{"compound": "Hf2NiSi3", "space_group": "No. 69", "method": "r2SCAN", "Fermi-level density of states [per eV per atom]": 0.17}
{"compound": "LaMg2Rh2", "space_group": "No. 139", "method": "r2SCAN", "Fermi-level density of states [per eV per atom]": 0.42}